We ran PBEsol on Ag3Au5 in Amm2 and found that its E_form is -0.04 eV/atom.